Simulation summary

a-SiO2 (4.1 OH/nm²), reaction O-[C3H9Si]* + Hf(OtBu)4 → O-Hf(OtBu)3* + [C3H9Si]OtBu (Hf(OtBu)4 = tetrakis(tert-butoxo)hafnium) at a full inhibitor layer of (dimethylamino)trimethylsilane (bound by SiMe3(NMe2) + H* → SiC3H9* + C2H7N; 2.8 per nm²), less one molecule per cell,, surface cell area 1.45 nm² by rev-vdW-DF2//r²SCAN+rVV10 (remark: not checked against measurements; one patch of a glass that a learned potential made; the slab has a lower form) => transition-state energy referenced to the reactants at infinite separation 2.37 eV, activation barrier relative to the adsorbed state 3.19 eV, energy change of reaction from isolated reactants to adsorbed products 1.91 eV, reaction energy from the separated reactants to the separated products 0.15 eV
a-HfO2 (6.7 OH/nm²), reaction HfCl4 → HfCl3* + Cl* at a full inhibitor layer of butanethiol (bound by BuSH + OH* → C4H9S* + H2O; 3.3 per nm²), less one molecule per cell,, surface cell area 1.19 nm² by optB88-vdW//r²SCAN+rVV10 (remark: not checked against measurements; one patch of a glass that a learned potential made) => transition-state energy referenced to the reactants at infinite separation -0.85 eV, activation barrier relative to the adsorbed state 0.86 eV, inhibitor-induced shift in transition-state energy (inhibited minus uninhibited surface, each at its best site) 1.15 eV, energy change of reaction from isolated reactants to adsorbed products -1.12 eV
bare W(110), reaction Mo(NMe2)4 → Mo(NMe2)3* + NMe2* (Mo(NMe2)4 = tetrakis(dimethylamido)molybdenum) at a full inhibitor layer of (dimethylamino)trimethylsilane (bound by SiMe3(NMe2) → SiC5H14N* + ½ H2; 2.0 per nm²), less one molecule per cell,, 1.48 nm² cell by r²SCAN+rVV10 (remark: not checked against measurements) => transition-state energy referenced to the reactants at infinite separation -2.51 eV, activation barrier relative to the adsorbed state 0.53 eV, inhibitor-induced shift in transition-state energy (inhibited minus uninhibited surface, each at its best site) 2.30 eV, energy change of reaction from isolated reactants to adsorbed products -2.86 eV
a-Al2O3 (7.2 OH/nm²), reaction O-H* + MoOCl4 → O-MoOCl3* + HCl at a full inhibitor layer of butylphosphonic acid (bound by BuPO3H2 + OH* → PC4H10O3* + H2O; 5.4 per nm²), surface cell area 1.11 nm² by rev-vdW-DF2//r²SCAN+rVV10 (remark: not checked against measurements; from a constrained structure, not a true saddle; one patch of a glass that a learned potential made; the reference layer relaxed to a lower form; the slab has a lower form) => transition-state energy referenced to the reactants at infinite separation 8.61 eV, activation barrier relative to the adsorbed state 9.04 eV, inhibitor-induced shift in transition-state energy (inhibited minus uninhibited surface, each at its best site) 9.60 eV
silicon (100)-(2×1) with a single chlorine on each dimer atom, etch step (*Ge)2(*SiCl)SiCl + Cl(g) → (*Ge)2SiCl2 + *SiCl• (Cl• breaking the Si-Si dimer bond; Ge in place of two of the site's Si neighbours), 1.18 nm² supercell by rev-vdW-DF2//r²SCAN+rVV10 (remark: r2SCAN+rVV10 missed its lab check on barriers; its electronic state is in doubt; other bonds change too; semilocal DFT tends to lower or remove radicals' barriers; the etchant has already bound at the start; the path was followed in a higher electronic state; the saddle may be that of another motion; without the halogen atom's spin-orbit coupling) => energy of the TS referenced to the separated reactants -1.32 eV
amorphous SiCN:H with a hydrogen content of 39 at.% (simulation cell Si36N22C28H54), reaction Si-N + H2O → Si-OH + H-N of one molecule with one Si-N bond, mean value for 3 representative bonds by rev-vdW-DF2 on r²SCAN+rVV10 geometries (remark: barely checked against measurements; the glass is a bond-switching model; probably about 0.2 eV too low, to judge by coupled cluster on molecules; at some sites the attacked bond doesn't fully break) => energy of the activated complex relative to the free gas and the bare glass 1.57 eV, activation energy Ea from the lowest-energy pre-reaction state at the bond 1.90 eV
bare Ru(0001) slab, reaction [C6H6N]* + Ru(dmbd)(CO)3 → [C6H6N]Ru(dmbd)(CO)2* + CO (Ru(dmbd)(CO)3 = tricarbonyl(2,3-dimethylbutadiene)ruthenium) at a full inhibitor layer of aniline (bound by aniline → C6H6N* + ½ H2; 1.9 per nm²), surface cell area 1.57 nm² by optB88-vdW//r²SCAN+rVV10 (remark: not checked against measurements; from a constrained structure, not a true saddle) => transition-state energy referenced to the reactants at infinite separation -0.29 eV, activation barrier relative to the adsorbed state 0.66 eV
β-Si3N4(0001) surface with OH and NH densities of 6.0 and 6.0 nm⁻², respectively, reaction O-H* + Ru(tmm)(CO)3 → O-Ru(CO)3(tmm·H)* (Ru(tmm)(CO)3 = tricarbonyl(trimethylenemethane)ruthenium) at a full inhibitor layer of (dimethylamino)trimethylsilane (bound by SiMe3(NMe2) + H* → SiC3H9* + C2H7N; 2.0 per nm²), less one molecule per cell,, surface cell area 1.50 nm² by rev-vdW-DF2//r²SCAN+rVV10 (remark: not checked against measurements; the slab has a lower form) => transition-state energy referenced to the reactants at infinite separation 0.77 eV, activation barrier relative to the adsorbed state 1.34 eV, inhibitor-induced shift in transition-state energy (inhibited minus uninhibited surface, each at its best site) -0.09 eV, energy change of reaction from isolated reactants to adsorbed products -0.42 eV
glassy Hf2Si2O5N2, reaction Hf-N + H2O → Hf-OH + H-N of one molecule with one Hf-N bond, for a representative 2.12 Å Hf–N bond, attacked Hf coordinated by 3 O and 2 N, leaving N by 1 Si and 2 Hf at 99° and 135° to the bond by r²SCAN on r²SCAN+rVV10 geometries (remark: barely checked against measurements; a learned potential made the glass; probably about 0.2 eV too low, to judge by coupled cluster on molecules; the search is unsure in glasses with a metal; the attacked bond doesn't fully break) => energy of the activated complex relative to the free gas and the bare glass 0.89 eV, activation energy Ea from the lowest-energy pre-reaction state at the bond 0.43 eV
bare Mo(110), reaction HfCl4 → HfCl3* + Cl* at a full inhibitor layer of ethanol (bound by EtOH → C2H5O* + ½ H2; 5.9 per nm²), less one molecule per cell,, 1.54 nm² cell by r²SCAN+rVV10 (remark: not checked against measurements; from a constrained structure, not a true saddle; the inhibitors move aside, over an unknown barrier; the reference layer relaxed to a lower form; the top may be a constrained point on the way into the layer) => transition-state energy referenced to the reactants at infinite separation 0.13 eV, inhibitor-induced shift in transition-state energy (inhibited minus uninhibited surface, each at its best site) 3.31 eV
hydroxylated ZrO2(-111) in the monoclinic phase, with 4.5 bridging OH/nm², reaction O-H* + MoO2Cl2 → O-MoO2Cl* + HCl at a full inhibitor layer of acetic acid (bound by AcOH + OH* → C2H3O2* + H2O; 4.5 per nm²), less one molecule per cell,, surface cell area 1.33 nm² by HSE06-D3(BJ)//r²SCAN+rVV10 (remark: not checked against measurements) => transition-state energy referenced to the reactants at infinite separation -0.97 eV, activation barrier relative to the adsorbed state 1.17 eV, inhibitor-induced shift in transition-state energy (inhibited minus uninhibited surface, each at its best site) 1.36 eV, reaction energy from the separated reactants to the separated products -1.06 eV
clean TiN (100) facet, reaction [C4H10O3Si]H* + MoCl5 → [C4H10O3Si]MoCl4* + HCl at a full inhibitor layer of butyltrihydroxysilane (bound by Si(nBu)(OH)3 → SiC4H11O3* + ½ H2; 5.6 per nm²), less one molecule per cell,, surface cell area 1.78 nm² by optB88-vdW//r²SCAN+rVV10 (remark: not checked against measurements) => transition-state energy referenced to the reactants at infinite separation 0.35 eV, energy change of reaction from isolated reactants to adsorbed products -0.12 eV, reaction energy from the separated reactants to the separated products 0.30 eV
glassy Zn2SiO4, reaction Si-O + H2O → Si-OH + H-O of one molecule with one Si-O bond, for a representative 1.65 Å bond between the Si under attack (bound to 4 O) and the leaving-group O (bound to 1 Si and 2 Zn, at 117° and 134° to the bond) by PBE0-D3(BJ) on r²SCAN+rVV10 geometries (remark: barely checked against measurements; a learned potential made the glass; other bonds change too; probably about 0.2 eV too low, to judge by coupled cluster on molecules; the search is unsure in glasses with a metal; the highest of 2 saddles) => energy of the activated complex relative to the free gas and the bare glass 1.73 eV
hydrogen-passivated Si0.5Ge0.5(100)-(2×1) surface with a single H on every dimer atom, reaction Si-H* + SiH2Cl2 → Si-Cl* + SiH3Cl, surface cell area 1.22 nm² by ωB97M-V//r²SCAN+rVV10 with a CCSD(T) cluster correction (remark: r2SCAN+rVV10 missed its lab check on barriers; one random arrangement of the alloy) => transition-state energy referenced to the reactants at infinite separation 1.30 eV
bare Cu(111) slab, reaction Hf(NMe2)4 → C8H23HfN4* + H* (by C-H scission; Hf(NMe2)4 = tetrakis(dimethylamido)hafnium) at a full inhibitor layer of methanethiol (bound by MeSH → CH3S* + ½ H2; 6.1 per nm²), surface cell area 1.48 nm² by rev-vdW-DF2//r²SCAN+rVV10 (remark: not checked against measurements; an unconfirmed saddle; the inhibitors move aside, over an unknown barrier) => transition-state energy referenced to the reactants at infinite separation 1.36 eV, activation barrier relative to the adsorbed state 1.96 eV
amorphous InGaZnO4 with 6.9 OH per nm², reaction [C6H6N]* + HfCl4 → Cl* + [C6H6N]HfCl3 at a full inhibitor layer of aniline (bound by aniline + OH* → C6H6N* + H2O; 4.3 per nm²), less one molecule per cell,, 1.16 nm² cell by HSE06-D3(BJ)//r²SCAN+rVV10 (remark: not checked against measurements; from a constrained structure, not a true saddle; one patch of a glass that a learned potential made; the slab has a lower form) => transition-state energy referenced to the reactants at infinite separation -0.49 eV, activation barrier relative to the adsorbed state 0.89 eV
bare Co(0001) slab, reaction [C4H9S]* + HfCl4 → Cl* + [C4H9S]HfCl3 at a full inhibitor layer of butanethiol (bound by BuSH → C4H9S* + ½ H2; 6.1 per nm²), less one molecule per cell,, surface cell area 1.47 nm² by rev-vdW-DF2//r²SCAN+rVV10 (remark: not checked against measurements; from a constrained structure, not a true saddle; the products lie above the transition state; the top may be a constrained point on the way into the layer) => transition-state energy referenced to the reactants at infinite separation 0.41 eV
B/P co-doped amorphous silica (3 B and 2 P per 14 Si, Si28B6P4O75 supercell), reaction B-O + HCl → B-Cl + H-O of one molecule with one B-O bond, attack on the B of one BO3 unit, at a 1.35 Å bond selected for a low-lying product, leaving O shared by 1 B and 1 Si at an angle of 134° by r²SCAN+rVV10 (remark: barely checked against measurements; the glass is a bond-switching model; probably about 0.2 eV too low, to judge by coupled cluster on molecules; the attacked bond doesn't fully break) => energy of the activated complex relative to the free gas and the bare glass 0.74 eV, activation energy Ea from the lowest-energy pre-reaction state at the bond 0.80 eV
silicon-rich hydrogenated amorphous silicon nitride (SiN:H) with 13% H (modelled as Si52N56H16), reaction Si-H + H2O → Si-OH + H2 of one molecule with one Si-H bond, mean over 3 typical bonds by rev-vdW-DF2 on r²SCAN+rVV10 geometries (remark: barely checked against measurements; the glass is a bond-switching model; probably about 0.2 eV too low, to judge by coupled cluster on molecules) => energy of the activated complex relative to the free gas and the bare glass 1.40 eV, activation energy Ea from the lowest-energy pre-reaction state at the bond 1.82 eV